Simulation summary

r2SCAN predicts that S substitution for Al at the (112)[11̄0] symmetric tilt GB in CuAl₂ (θ phase) (one Al atom replaced by solute per 0.83 nm² of GB, 0.3 Å from the boundary plane) (remark: not checked against measurements) has a segregation energy relative to a substitutional site in bulk CuAl₂ (negative = favorable segregation) of -0.06 eV.